Computed values

| compound | case | theory | average DOS within approximately ±0.4 eV of the Fermi level [states/eV per atom] | spin polarization ratio near the Fermi energy [%] | total spin moment m_s of the cell [μB] | maximum site-projected spin moment [μB] |
|---|---|---|---|---|---|---|
| L12 Ni₃Mn | Sn incorporated on the Mn sublattice, with 12.5% tin | OFR2 | 0.891 | -4.44 | 37.16 | 3.464 |